DFT results

IrBi3O7 (Cmcm, #63) was studied in r2SCAN meta-GGA, where its mean ε2 of the transitions between bands from 800 to 2500 nm equals 8.1, its mean absorption of a small sphere in water from 700 to 1350 nm equals 16.4 μm² per μm³ and its mean absorption of a small sphere in water from 400 to 700 nm equals 6.5 μm² per μm³.

Within r²SCAN+rVV10, Pt2Ni2Co (C2/m, #12) is found to have a mean ε2 of the transitions between bands from 800 to 2500 nm of 49.5, a mean absorption of a small sphere in water from 700 to 1350 nm of 3.4 μm² per μm³ and a mean absorption of a small sphere in water from 400 to 700 nm of 12.3 μm² per μm³.

Pd2MgCa2 (Immm, #71) was studied in r2SCAN meta-GGA, where its mean ε2 of the transitions between bands from 800 to 2500 nm equals 25.0, its mean absorption of a small sphere in water from 700 to 1350 nm equals 6.4 μm² per μm³ and its mean absorption of a small sphere in water from 400 to 700 nm equals 34.2 μm² per μm³.

Within r2SCAN meta-GGA, TiWRe2 (Fm-3m) is found to have a mean ε2 of the transitions between bands from 800 to 2500 nm of 47.1, a mean absorption of a small sphere in water from 700 to 1350 nm of 2.2 μm² per μm³ and a mean absorption of a small sphere in water from 400 to 700 nm of 9.7 μm² per μm³.